formula	symmetry	theory	result
Hf5NbN6	C2/m	SevenNet-0 (machine-learned potential)	shear modulus (VRH average) 86.99 GPa; modulus of elasticity (Hill average) 238.0 GPa; Hill-averaged Poisson ratio 0.368; polycrystalline longitudinal sound velocity 5.721 km/s; transverse wave speed cT in a polycrystalline solid 2.615 km/s; Debye temperature derived from elastic moduli 387.2 K
Ni2GeSi	P21/m	MACE-MPA-0 (machine-learned potential)	shear modulus (VRH average) 65.96 GPa; modulus of elasticity (Hill average) 172.5 GPa; Hill-averaged Poisson ratio 0.308; polycrystalline longitudinal sound velocity 5.817 km/s; transverse wave speed cT in a polycrystalline solid 3.065 km/s; Debye temperature derived from elastic moduli 435.1 K
Pb2CGe	R3m	SevenNet-l3i5 (machine-learned potential)	shear modulus (VRH average) 10.30 GPa; modulus of elasticity (Hill average) 28.53 GPa; elastic modulus C11 58.54 GPa; elastic modulus C12 32.29 GPa; elastic modulus C13 34.23 GPa; elastic modulus C33 55.68 GPa
Al5PAs3Sb	R3m	PET-MAD-S 1.6+D3(BJ) (machine-learned potential)	shear modulus (VRH average) 37.56 GPa; modulus of elasticity (Hill average) 95.06 GPa; elastic modulus C11 122.2 GPa; elastic modulus C12 42.39 GPa; elastic modulus C13 35.06 GPa; elastic modulus C33 139.0 GPa